Simulation summary

formula & space group & theory & effective density of states for holes at T = 300 K [per cm³] & separation of the two highest valence bands in the VBM spin channel [eV] & splitting between the highest spin-up and highest spin-down valence states [eV] \\
\hline
KHg2UCl6 & Fm-3m & r2SCAN+U & 9.3e+20 & 0.00 & 0.01 \\
Li3CeS3 & R-3 & r²SCAN & 1.2e+21 & 0.00 & 2.08 \\
TlMnF4·H2O & C2/c, #15 & r2SCAN+U & 8.5e+20 & 0.00 & 0.48 \\
Pb2MnUO6 & C2/m, #12 & r2SCAN+U & 9.8e+19 & 0.39 & 0.94 \\